First-principles data

RuSiTe$_{4}$ (No. 29), SL with (m, n) = (2, 2) by DFT (r2SCAN) -> calculated density 7.121 g cm⁻³, mean nearest-neighbour (NN) spacing 2.712 angstrom, unit cell dimension a 6.537 angstrom, lattice constant b 13.93 angstrom, unit-cell edge length c 6.554 angstrom, Si–neighbour distance averaged over the 6 closest atoms 2.882 angstrom